Computed values

[r2SCAN shifted to the HSE06 gap with spin–orbit coupling] Na2LiI3 in Immm: refractive index in the long-wavelength limit = 1.90, optical dielectric constant = 3.61, n at 589 nm = 1.95, Δn (long-wavelength limit) = 0.001, double refraction for 589 nm light = 0.002, νd = 24
[r2SCAN+U+rVV10 shifted to the HSE06 gap] NH4Fe(HCO2)Cl2 in C2/c: refractive index in the long-wavelength limit = 1.69, optical dielectric constant = 2.85, n at 589 nm = 1.71, Δn (long-wavelength limit) = 0.132, double refraction for 589 nm light = 0.143, νd = 40
[r2SCAN+rVV10 shifted to the HSE06 gap] CaNb2F12 in C2: refractive index in the long-wavelength limit = 1.56, optical dielectric constant = 2.42, n at 589 nm = 1.57, Δn (long-wavelength limit) = 0.020, double refraction for 589 nm light = 0.022, νd = 57
[r2SCAN shifted to the HSE06 gap] Al6Cd4O12Po in I-43m: refractive index in the long-wavelength limit = 1.85, optical dielectric constant = 3.42, n at 589 nm = 1.91, νd = 16, energy at which direct absorption first reaches 1 per micrometre = 3.35 eV, theoretical optical absorption onset relative to Eg = 0.03 eV
[r2SCAN+rVV10 shifted to the HSE06 gap] AlSe in P63/mmc: refractive index in the long-wavelength limit = 2.50, optical dielectric constant = 6.23, n at 589 nm = 2.68, Δn (long-wavelength limit) = 0.130, double refraction for 589 nm light = 0.166, energy at which direct absorption first reaches 1 per micrometre = 2.99 eV
[r2SCAN shifted to the HSE06 gap with spin–orbit coupling] ordered LiI0.5Br0.5 in P3m1: refractive index in the long-wavelength limit = 1.75, optical dielectric constant = 3.07, n at 589 nm = 1.79, Δn (long-wavelength limit) = 0.007, double refraction for 589 nm light = 0.009, νd = 31
[r2SCAN shifted to the HSE06 gap] F7ThTl3 in Cmcm: refractive index in the long-wavelength limit = 1.88, optical dielectric constant = 3.53, n at 589 nm = 1.93, Δn (long-wavelength limit) = 0.037, double refraction for 589 nm light = 0.050, νd = 24
[r2SCAN+U shifted to the HSE06 gap] CaCoNpO6 in P-31c: refractive index in the long-wavelength limit = 2.21, optical dielectric constant = 4.89, n at 589 nm = 2.31, Δn (long-wavelength limit) = 0.225, double refraction for 589 nm light = 0.254, energy at which direct absorption first reaches 1 per micrometre = 2.78 eV
[r2SCAN+rVV10 shifted to the HSE06 gap] Rb2CaCeS4 in P2/m: refractive index in the long-wavelength limit = 2.16, optical dielectric constant = 4.66, n at 589 nm = 2.33, Δn (long-wavelength limit) = 0.185, double refraction for 589 nm light = 0.280, energy at which direct absorption first reaches 1 per micrometre = 2.55 eV
[r2SCAN+rVV10 shifted to the HSE06 gap] Bi4MnSe7 in C2/m: refractive index in the long-wavelength limit = 3.90, optical dielectric constant = 15.2, n at 589 nm = 5.45, Δn (long-wavelength limit) = 0.457, double refraction for 589 nm light = 1.442, energy at which direct absorption first reaches 1 per micrometre = 1.53 eV
[r2SCAN shifted to the HSE06 gap] BaMo3O10 in P21/c: refractive index in the long-wavelength limit = 2.20, optical dielectric constant = 4.84, n at 589 nm = 2.28, Δn (long-wavelength limit) = 0.075, double refraction for 589 nm light = 0.085, νd = 20
[r2SCAN+U shifted to the HSE06 gap] Ac2NiO6Rh in P2_1/c: refractive index in the long-wavelength limit = 2.56, optical dielectric constant = 6.58, n at 589 nm = 2.64, Δn (long-wavelength limit) = 0.129, double refraction for 589 nm light = 1.720, energy at which direct absorption first reaches 1 per micrometre = 1.69 eV
[r2SCAN shifted to the HSE06 gap] Mg3(BO3)(OH)2F in Pm: refractive index in the long-wavelength limit = 1.55, optical dielectric constant = 2.41, n at 589 nm = 1.56, Δn (long-wavelength limit) = 0.040, double refraction for 589 nm light = 0.041, νd = 79
[r2SCAN shifted to the HSE06 gap] KIO4 in I41/a: refractive index in the long-wavelength limit = 1.72, optical dielectric constant = 2.95, n at 589 nm = 1.75, Δn (long-wavelength limit) = 0.010, double refraction for 589 nm light = 0.009, νd = 32; vs lab value: refractive index 1.6205 (tetragonal, at 589 nm)
[r2SCAN shifted to the HSE06 gap] meisserite (Na5UO2(HSO4)(SO4)3·H2O): refractive index in the long-wavelength limit = 1.59, optical dielectric constant = 2.53, n at 589 nm = 1.61, Δn (long-wavelength limit) = 0.034, double refraction for 589 nm light = 0.032, νd = 41
[r2SCAN+rVV10 shifted to the HSE06 gap] BeMgTe2 in I-42d: refractive index in the long-wavelength limit = 2.45, optical dielectric constant = 5.99, n at 589 nm = 2.59, Δn (long-wavelength limit) = 0.019, double refraction for 589 nm light = 0.022, νd = 14
[r2SCAN shifted to the HSE06 gap] green phase BaCuHo2O5: refractive index in the long-wavelength limit = 2.00, optical dielectric constant = 4.01, n at 589 nm = 2.05, Δn (long-wavelength limit) = 0.084, double refraction for 589 nm light = 0.108, νd = 27
[r2SCAN+U shifted to the HSE06 gap] AlNiO4Zn in C2/c: refractive index in the long-wavelength limit = 2.24, optical dielectric constant = 5.02, n at 589 nm = 2.70, Δn (long-wavelength limit) = 0.200, double refraction for 589 nm light = 0.311, energy at which direct absorption first reaches 1 per micrometre = 2.18 eV
[r2SCAN+rVV10 shifted to the HSE06 gap] Na2NpPb3S6 in C2/m: refractive index in the long-wavelength limit = 2.68, optical dielectric constant = 7.18, n at 589 nm = 2.95, Δn (long-wavelength limit) = 0.141, double refraction for 589 nm light = 0.212, energy at which direct absorption first reaches 1 per micrometre = 2.29 eV
[r2SCAN shifted to the HSE06 gap] C2NaO6Yb in Pmc2_1: refractive index in the long-wavelength limit = 1.76, optical dielectric constant = 3.08, n at 589 nm = 1.82, Δn (long-wavelength limit) = 0.216, double refraction for 589 nm light = 0.269, νd = 12
[r2SCAN+rVV10 shifted to the HSE06 gap] C9H14BrN in P2_1: refractive index in the long-wavelength limit = 1.70, optical dielectric constant = 2.89, n at 589 nm = 1.73, Δn (long-wavelength limit) = 0.126, double refraction for 589 nm light = 0.141, νd = 30
[r2SCAN shifted to the HSE06 gap] NaPb2GaO6 in R3: refractive index in the long-wavelength limit = 2.31, optical dielectric constant = 5.35, n at 589 nm = 2.66, Δn (long-wavelength limit) = 0.065, double refraction for 589 nm light = 0.058, energy at which direct absorption first reaches 1 per micrometre = 1.89 eV
[r2SCAN+rVV10 shifted to the HSE06 gap] C9H14N4NiS4 in P-1: refractive index in the long-wavelength limit = 1.94, optical dielectric constant = 3.75, n at 589 nm = 2.01, Δn (long-wavelength limit) = 0.470, double refraction for 589 nm light = 0.552, νd = 16
[r2SCAN shifted to the HSE06 gap] MgCr5S8 in I-4m2: refractive index in the long-wavelength limit = 2.81, optical dielectric constant = 7.87, n at 589 nm = 3.26, Δn (long-wavelength limit) = 0.004, double refraction for 589 nm light = 0.231, energy at which direct absorption first reaches 1 per micrometre = 1.72 eV